{"compound": "InBi2", "space_group": "P6/mmm", "method": "PBEsol+SOC", "remark": "doubtful", "average Fermi velocity [10⁵ m/s]": 9.140}
{"compound": "HfPd", "space_group": "P4/nmm", "system": "+1.5% biaxial strain in the (110) plane", "method": "optB88-vdW", "remark": "doubtful", "average Fermi velocity [10⁵ m/s]": 2.428}
{"compound": "CrHf2Pd", "space_group": "Fm-3m", "method": "DFT (LDA)", "remark": "doubtful", "average Fermi velocity [10⁵ m/s]": 2.436}
{"compound": "L12 SnNi3", "system": "-1.2% uniaxial strain along [001]", "method": "MS-B86bl", "average Fermi velocity [10⁵ m/s]": 1.488, "energy difference ΔE with respect to the unstrained lattice [meV atom⁻¹]": 0.817, "σ (uniaxial, tension positive) [GPa]": -1.663}
{"compound": "GaZnTi2", "space_group": "P4/mmm", "system": "+3.6% biaxial strain in the (001) plane, other dimensions held", "method": "TM", "remark": "doubtful", "average Fermi velocity [10⁵ m/s]": 2.340}
{"compound": "WC-type ZrTe", "system": "+3% uniaxial strain along [1-100]", "method": "AM05", "average Fermi velocity [10⁵ m/s]": 2.571}
{"compound": "InPd2Sr", "space_group": "R-3m", "method": "WC", "remark": "doubtful", "average Fermi velocity [10⁵ m/s]": 6.898}
{"compound": "Ba2IrAu", "space_group": "R3m", "system": "+1.2% biaxial strain in the (0001) plane", "method": "DFT-PBEsol", "average Fermi velocity [10⁵ m/s]": 2.317, "energy difference ΔE with respect to the unstrained lattice [meV atom⁻¹]": 2.933, "mean in-plane stress (negative in compression) [GPa]": 1.179}
{"compound": "SnNiAu2", "space_group": "P4/mmm", "method": "DFT-PBEsol", "remark": "doubtful", "average Fermi velocity [10⁵ m/s]": 5.789}
{"compound": "FeRuTiHf", "space_group": "P4mm", "method": "DFT-PBEsol", "remark": "doubtful", "average Fermi velocity [10⁵ m/s]": 2.901}
{"compound": "InPd", "space_group": "Pm-3m", "system": "+3% biaxial strain in the (111) plane", "method": "DFT-PBEsol", "remark": "doubtful", "average Fermi velocity [10⁵ m/s]": 9.592, "energy difference ΔE with respect to the unstrained lattice [meV atom⁻¹]": 18.20}
{"compound": "Pb2TeSe", "space_group": "P4/mmm", "method": "WC", "remark": "doubtful", "average Fermi velocity [10⁵ m/s]": 3.930}